Computed values

a-HfO2 slab with 6.7 surface OH per nm², reaction HfCl4 → HfCl3* + Cl* at a full inhibitor layer of trimethoxy(phenyl)silane (bound by SiPh(OMe)3 + H* → SiC8H11O2* + CH4O; 2.5 per nm²), in-plane cell area 1.19 nm², pressure of the gas 10 Pa
functional: transition-state theory on ωB97M-V//r2SCAN+rVV10
remark: not checked against measurements; an unconfirmed saddle; one patch of a glass that a learned potential made; with estimated vibrations
log10 of the rate constant of the reaction from the adsorbed state in s⁻¹ (250 °C): -6.0

a-SiO2 slab with 4.1 surface OH per nm², reaction O-[C4H12NSi]* + WCl5 → O-WCl4* + [C4H12NSi]Cl at a full inhibitor layer of bis(dimethylamino)dimethylsilane (bound by SiMe2(NMe2)2 + H* → SiC4H12N* + C2H7N; 2.1 per nm²), less one molecule per cell,, in-plane cell area 1.45 nm², pressure of the gas 10 Pa
functional: transition-state theory on rev-vdW-DF2//r2SCAN+rVV10
remark: not checked against measurements; one patch of a glass that a learned potential made; the reference layer relaxed to a lower form; the slab has a lower form; with estimated vibrations
log10 of the rate constant of the reaction from the adsorbed state in s⁻¹ (400 °C): -3.4

amorphous Si3N4 with 4.3 NH2 and 4.3 NH per nm², reaction N-H* + Hf(NEtMe)4 → N-Hf(NEtMe)3* + HNEtMe (Hf(NEtMe)4 = tetrakis(ethylmethylamido)hafnium) at a full inhibitor layer of acetylacetone (enol) (bound by Hacac + NH2* → C5H7O2* + NH3; 3.4 per nm²), 1.16 nm² cell, gas at 10 Pa
functional: transition-state theory on HSE06-D3(BJ)//r2SCAN+rVV10
remark: not checked against measurements; from a constrained structure, not a true saddle; its edge-sharing tetrahedra may be unusually reactive; one patch of a glass that a learned potential made; the slab has a lower form; with estimated vibrations
log10 of the rate constant of the reaction from the adsorbed state in s⁻¹ (250 °C): -63.5

Ru(0001) (clean surface), reaction Ru(EtCp)(NC4H4) → Ru(EtCp)* + NC4H4* (Ru(EtCp)(NC4H4) = (ethylcyclopentadienyl)(pyrrolyl)ruthenium) at a full inhibitor layer of butanethiol (bound by BuSH → C4H9S* + ½ H2; 5.7 per nm²), in-plane cell area 1.57 nm², pressure of the gas 10 Pa
functional: transition-state theory on rev-vdW-DF2//r2SCAN+rVV10
remark: not checked against measurements; from a constrained structure, not a true saddle; the inhibitors move aside, over an unknown barrier; with estimated vibrations
log10 of the rate constant of the reaction from the adsorbed state in s⁻¹ (250 °C): -44.2

a-Al2O3 slab with 7.2 surface OH per nm², reaction OctSH → C8H17S* + H* (by S-H scission; OctSH = 1-octanethiol), in-plane cell area 2.22 nm², pressure of the gas 10 Pa
functional: transition-state theory on HSE06-D3(BJ)//r2SCAN+rVV10
remark: r2SCAN+rVV10 missed its lab check on sticking probabilities; one patch of a glass that a learned potential made; the slab has a lower form; with estimated vibrations
log10 of the rate constant of the reaction from the adsorbed state in s⁻¹ (250 °C): 6.4